DFT results

Mg2Ti3O8 [C2/m] | r²SCAN shifted to the HSE06 gap | refractive index at 589 nm nearly parallel to a* 2.07 | index of refraction along b at a wavelength of 589 nm 2.22 | n (λ = 589 nm, E at 7° to c) 2.22